Calculations on SnZn$_2$AuNa [I4mm, #107] with SevenNet-l3i5 (machine-learned potential) yield an average volume per atom of 21.7 Å3/atom.